Calculated properties

formula; case; method; remark; result
AlH2(N(CH3)2) adsorbed at the Al-terminated (110) face of Al3Ta; -; r2SCAN+rVV10//rev-vdW-DF2; the same calculation in rev-vdW-DF2 missed its lab check on binding energies; "harmonic free energy of adsorption at 10 Pa and 200 °C -1.33 eV; harmonic free energy of adsorption at 10 Pa and 300 °C -1.05 eV; harmonic free energy of adsorption at 10 Pa and 400 °C -0.77 eV"
w-AlN; Se on the N site, minimum-energy configuration at every charge state; r2SCAN meta-GGA; not checked against measurements; "E(+/0) - E_VBM 4.55 eV; shift per unit pressure of the (+1/0) defect level measured from the valence band edge, ET − EV 14 meV/GPa; pressure coefficient of EC − ε(+1/0) 28 meV/GPa"
the gas-phase dissociation ZnEt(vinyl)⁺ → Zn(vinyl) + C2H5⁺; -; ωB97M-V//ωB97X-D3(BJ); not checked against measurements; E_diss at 0 K 2.37 eV
amorphous InGaZnO4 of low density (5.53 g/cm³); "O atom (bonded to 2 In and 2 Zn; 2.97 Å from the defect) at an O vacancy holding one H (charge +1; as H on metal; the missing O was bonded to 1 Ga and 2 Zn; nearest metals Ga at 1.7 Å, Zn at 2.0 Å, Ga at 3.0 Å, Zn at 3.1 Å and Ga at 3.7 Å)"; r2SCAN meta-GGA; "such values missed their lab check; a learned potential made the glass"; "¹⁷O C_Q -2.39 MHz; EFG tensor asymmetry 0.59"
the gas-phase dissociative ionization e⁻ + SnOCl2 → SnOCl + Cl⁺ + 2 e⁻; -; r2SCAN-D4//ωB97X-D3(BJ); not checked against measurements; thermodynamic threshold energy at 0 K 15.87 eV
gas-phase dissociative electron attachment e⁻ + ZnCl2(NCMe) → ZnCl2⁻ + MeCN; NCMe: acetonitrile; B2GP-PLYP-D3(BJ)//ωB97X-D3(BJ); not checked against measurements; thermodynamic threshold energy at 0 K -0.43 eV
Si(100)-2×1 with each dimer capped by one NH2 and one H and all NH2 aligned along one side of the row; etch step (*Si)2(*SiH)Si(NH2) + H2O(g) → (*Si)2(*SiH)Si(OH) + NH3(g) (H2O replacing NH2), 1.18 nm² supercell; r2SCAN+rVV10; this method missed its lab check on barriers; "energy barrier from the adsorbed reactants to the transition state 0.85 eV; relative TS energy (separated reactants = 0) 0.30 eV; reverse activation energy relative to the adsorbed products 0.93 eV"
amorphous TiO2 with 4.1 OH per nm²; "H2O adsorbed on a full inhibitor layer of (dimethylamino)trimethylsilane (bound by SiMe3(NMe2) + H* → SiC3H9* + C2H7N; 3.4 per nm²), 1.46 nm² cell"; r2SCAN+rVV10; one patch of a glass that a learned potential made; "change in the cell's dipole moment on adsorption (positive if its positive end points outward) -0.09 e Å; zero-point energy correction to the adsorption energy 0.08 eV; harmonic entropy change of adsorption, ΔS_ads(250 °C, 1 bar) -126 J/(mol K)"
a-Si3N4 surface bearing 4.3 NH2 groups and 4.3 NH groups per nm²; "reaction N-H* + Ti(NMe2)4 → N-Ti(NMe2)3* + HNMe2 (Ti(NMe2)4 = tetrakis(dimethylamido)titanium) at a full inhibitor layer of acetylacetone (enol) (bound by Hacac + NH2* → C5H7O2* + NH3; 3.4 per nm²), 10 Pa gas pressure, 1.16 nm² cell"; transition-state theory on r2SCAN+rVV10; "not checked against measurements; from a constrained structure, not a true saddle; its edge-sharing tetrahedra may be unusually reactive; one patch of a glass that a learned potential made; the slab has a lower form; with estimated vibrations"; "log10 A (s⁻¹), reaction from the adsorbed state, 250 °C 10.9; lg(k/s⁻¹) for the reaction starting from the adsorbed state, 250 °C -55.3"
tetragonal (P42/nmc) HfO2 with Sc on 6.25% of the cation sites and compensating vacancies on 1.56% of the O sites; clamped to the polar phase's (111) plane at +3% biaxial strain, in its own lowest orientation, one quasi-random Hf30Sc2O63 cell; HSE06 on r2SCAN+rVV10 geometries; "not checked against measurements; the tetragonal cell is distorted, and is tetragonal only on average"; calculated bandgap (counting any defect levels) 5.60 eV
clean Mo(110) surface; "reaction Ta(NMe2)5 → TaC8H23N4* + C2H6N* + H* (in which further bonds part too; Ta(NMe2)5 = pentakis(dimethylamido)tantalum), 1.12 nm² surface unit cell"; r2SCAN+rVV10; other bonds change too; "Bader charge on the reacting Mo atom in the transition state 0.25 e; Bader charge on the reacting C atom in the transition state 0.24 e; Bader charge on the reacting H atom in the transition state -0.21 e"
ZrO2 in its polar orthorhombic Pca2₁ form with Ge replacing 12.5% of the cations, the dopants placed on neighbouring sites; polarization flipped uniformly in a stress-free Zr28Ge4O64 cell, polar layers and nonpolar spacers trading roles; r2SCAN meta-GGA; "the same calculation in r2SCAN+rVV10 missed its lab check; real films switch at far lower fields"; "Ec,int from the path's maximum slope, forward direction 4.1 MV/cm; theoretical intrinsic coercivity from the steepest slope of the polarization-reversal path, backward 2.5 MV/cm"
amorphous In-Ga-Zn-O (In:Ga:Zn = 1:2:1); "In atom (bonded to 5 O; 3.94 Å from the defect) at an O vacancy (charge 0; the missing O was bonded to 1 In and 2 Ga; nearest metals In at 1.6 Å, Ga at 1.7 Å, Ga at 2.1 Å, Ga at 3.5 Å and Ga at 3.7 Å)"; r2SCAN meta-GGA; "not checked against measurements; a learned potential made the glass; with the core hole its sign may differ"; "In 1s binding energy shift in the initial-state approximation, relative to the In mean in the pristine film -0.19 eV; defect-induced initial-state shift in the In 1s binding energy of the same atom -0.31 eV"
dissociative attachment of a free electron to PtCl4 (gas phase, products PtCl3⁻ and Cl); -; r2SCAN-D4//ωB97X-D3(BJ); not checked against measurements; thermodynamic threshold energy at 0 K -1.57 eV
polar orthorhombic (Pca21) HfO2 with Si on 6.25% of the cation sites and uncompensated vacancies on 3.12% of the O sites; stress-free, one quasi-random Hf30Si2O62 cell, uniform polarization reversal through the tetragonal structure; r2SCAN+rVV10; "not checked against measurements; the tetragonal structure is distorted"; "ΔEsw (switching barrier) 65.6 meV per formula unit; E_reversed − E_initial (dopants fixed in place) 45.7 meV per formula unit; switched charge density along c divided by two (Ps) 46.4 μC/cm2"
extra Co atom in organosilicate glass (SiCOH) with one methyl group to each Si; charge state q = 0, lowest-energy site per supercell, averaged over supercells; r2SCAN meta-GGA; "not checked against measurements; the glass is a bond-switching model"; "solution energy relative to bulk Co 3.39 eV; E_sol (ref. free Co atom) -1.24 eV"